DFT results

Compound, Space group, System, Functional, Volume per atom [Å³/atom]
ordered CdSn₀.₅Ge₀.₅Sb₂, #40, -, MACE-MPA-0 (machine-learned potential), 34.7
InAu₆Sb, #139, -, OFR2, 18.9
Al₈Cu, #139, "biaxial ε∥ = +2%, (001) plane", r2SCAN+rVV10, 15.7
RhMnP, #189, -, DFT-HSE06, 13.8